First-principles data

[r2SCAN] rock-salt NaBr (space group Fm-3m), -2% uniaxial strain along [001]: energy difference ΔE with respect to the unstrained lattice = 1.297 meV per atom, uniaxial stress (tension positive) = -0.990 GPa
[PET-OMAD-S (machine-learned potential)] zinc-blende CdTe (space group F-43m), +1% biaxial strain in the (001) plane: energy difference ΔE with respect to the unstrained lattice = 0.781 meV per atom, direction-averaged in-plane stress σip (positive for tension) = 0.377 GPa
[PBE] trigonal ordered In0.5Al0.5N (space group P3m1), (0001) in-plane biaxial strain of +0.8%: energy difference ΔE with respect to the unstrained lattice = 1.358 meV per atom, direction-averaged in-plane stress σip (positive for tension) = 2.374 GPa
[PBEsol] SiC (space group P3m1), -1% uniaxial strain along [1-100]: energy difference ΔE with respect to the unstrained lattice = 1.527 meV per atom, uniaxial stress (tension positive) = -4.502 GPa
[r2SCAN] cubic dimagnesium silicide, +2.4% axial strain in the [111] direction: energy difference ΔE with respect to the unstrained lattice = 4.271 meV per atom, uniaxial stress (tension positive) = 2.649 GPa
[TPSS] normal spinel magnesium aluminium oxide, (001) in-plane biaxial strain of -3%: energy difference ΔE with respect to the unstrained lattice = 14.71 meV per atom, direction-averaged in-plane stress σip (positive for tension) = -8.247 GPa
[revPBE] hcp Ag (space group P63/mmc), +3% uniaxial strain along [1-100], other dimensions held (remark: doubtful): energy difference ΔE with respect to the unstrained lattice = 6.784 meV per atom
[PBE+D3(BJ)] hexagonal ordered Si0.5Sn0.5 (space group P-6m2), (0001) in-plane biaxial strain of -1.6%: energy difference ΔE with respect to the unstrained lattice = 6.496 meV per atom, direction-averaged in-plane stress σip (positive for tension) = -2.454 GPa
[LDA] wurtzite GaN (space group P63mc), -1% uniaxial strain along [0001]: energy difference ΔE with respect to the unstrained lattice = 1.260 meV per atom, uniaxial stress (tension positive) = -3.599 GPa
[CHGNet 0.3.0+D3(BJ) (machine-learned potential)] rocksalt lithium iodide, +1.5% biaxial strain in (001), no Poisson relaxation: energy difference ΔE with respect to the unstrained lattice = 1.532 meV per atom, direction-averaged in-plane stress σip (positive for tension) = 0.597 GPa
[MACE-MPA-0 (machine-learned potential)] hexagonal beryllium (space group P63/mmc), +1.5% biaxial strain in (10-10), no Poisson relaxation: energy difference ΔE with respect to the unstrained lattice = 4.308 meV per atom, direction-averaged in-plane stress σip (positive for tension) = 5.587 GPa
[PBE] cubic dirubidium telluride, -2% axial strain in the [001] direction: energy difference ΔE with respect to the unstrained lattice = 1.160 meV per atom, uniaxial stress (tension positive) = -0.355 GPa
[non-SCC DFTB (tight binding)] β-cristobalite silicon(IV) oxide (space group I-42d), +2.25% biaxial strain in (001), no Poisson relaxation: energy difference ΔE with respect to the unstrained lattice = 2.180 meV per atom, direction-averaged in-plane stress σip (positive for tension) = 1.085 GPa
[r2SCAN] rorisite (CaFCl) (space group P4/nmm), (001) in-plane biaxial strain of +1.5%: energy difference ΔE with respect to the unstrained lattice = 1.695 meV per atom, direction-averaged in-plane stress σip (positive for tension) = 1.185 GPa
[GFN1-xTB (tight binding)] alpha-Ti (space group P63/mmc), +1.6% biaxial strain in the (0001) plane, other dimensions held: energy difference ΔE with respect to the unstrained lattice = 11.48 meV per atom, direction-averaged in-plane stress σip (positive for tension) = 5.465 GPa
[optB88-vdW] SnSi3 (space group Fmm2), +1% biaxial strain in the (001) plane: energy difference ΔE with respect to the unstrained lattice = 1.863 meV per atom, direction-averaged in-plane stress σip (positive for tension) = 1.179 GPa
[LDA] trigonal AlInScN3 (space group P3m1), ε = +3% along [0001], all other strain components zero: energy difference ΔE with respect to the unstrained lattice = 12.58 meV per atom, uniaxial stress (tension positive) = 13.22 GPa
[PET-MAD-S 1.6 (machine-learned potential)] bcc vanadium metal, (001) in-plane biaxial strain of +1%: energy difference ΔE with respect to the unstrained lattice = 1.465 meV per atom, direction-averaged in-plane stress σip (positive for tension) = 1.760 GPa
[LDA] half-Heusler lithium zinc nitride, (111) in-plane biaxial strain of +1.5%: energy difference ΔE with respect to the unstrained lattice = 3.653 meV per atom, direction-averaged in-plane stress σip (positive for tension) = 4.168 GPa
[PET-OMAD-S+D3(BJ) (machine-learned potential)] B2AsSb (space group P-4m2), -0.75% biaxial strain in the (001) plane: energy difference ΔE with respect to the unstrained lattice = 1.224 meV per atom, direction-averaged in-plane stress σip (positive for tension) = -1.740 GPa
[PBEsol] BaAlGeH (space group P3m1), +1.6% uniaxial strain along [0001], other dimensions held: energy difference ΔE with respect to the unstrained lattice = 0.918 meV per atom, uniaxial stress (tension positive) = 0.966 GPa
[GFN1-xTB (tight binding)] cubic aluminium arsenide, ε = +1% along [001], all other strain components zero: energy difference ΔE with respect to the unstrained lattice = 0.573 meV per atom, uniaxial stress (tension positive) = 0.887 GPa
[rigid-ion Morse (force field)] zincite (zinc monoxide), (0001) in-plane biaxial strain of -2.25%: energy difference ΔE with respect to the unstrained lattice = 7.566 meV per atom, direction-averaged in-plane stress σip (positive for tension) = -4.792 GPa
[SCAN] rocksalt lead monoselenide (space group Fm-3m), (111) in-plane biaxial strain of -0.5%: energy difference ΔE with respect to the unstrained lattice = 0.382 meV per atom, direction-averaged in-plane stress σip (positive for tension) = -0.389 GPa
[PBEsol] trigonal AlSc2N3 (space group P-3m1), (10-10) in-plane biaxial strain of +3%: energy difference ΔE with respect to the unstrained lattice = 25.83 meV per atom, direction-averaged in-plane stress σip (positive for tension) = 12.91 GPa
[PET-OMat-S (machine-learned potential)] tetragonal B2NAs (space group P-4m2), (001) in-plane biaxial strain of -2%: energy difference ΔE with respect to the unstrained lattice = 8.569 meV per atom, direction-averaged in-plane stress σip (positive for tension) = -6.879 GPa
[PET-MAD-S 1.6 (machine-learned potential)] rhombohedral ZnBeSe2 (space group R3m), +1.5% biaxial strain in (0001), no Poisson relaxation: energy difference ΔE with respect to the unstrained lattice = 4.371 meV per atom, direction-averaged in-plane stress σip (positive for tension) = 2.266 GPa
[GFN1-xTB (tight binding)] trigonal ordered Ga0.5Al0.5As (space group P3m1), +3.6% axial strain in the [0001] direction: energy difference ΔE with respect to the unstrained lattice = 9.652 meV per atom, uniaxial stress (tension positive) = 3.699 GPa
[PET-OMat-S (machine-learned potential)] wurtzite boron monophosphide (space group P63mc), +2% axial strain in the [0001] direction: energy difference ΔE with respect to the unstrained lattice = 6.053 meV per atom, uniaxial stress (tension positive) = 8.074 GPa
[PBEsol] InAl2N3 (space group I-4m2), -4.5% biaxial strain in the (001) plane: energy difference ΔE with respect to the unstrained lattice = 36.48 meV per atom, direction-averaged in-plane stress σip (positive for tension) = -11.52 GPa
[LDA] tetragonal ordered AlP0.5As0.5 (space group P-4m2), (001) in-plane biaxial strain of +3%: energy difference ΔE with respect to the unstrained lattice = 13.88 meV per atom, direction-averaged in-plane stress σip (positive for tension) = 3.400 GPa
[PET-OMat-S (machine-learned potential)] wurtzite indium mononitride (space group P63mc), +2.4% biaxial strain in (0001), no Poisson relaxation: energy difference ΔE with respect to the unstrained lattice = 15.46 meV per atom, direction-averaged in-plane stress σip (positive for tension) = 6.194 GPa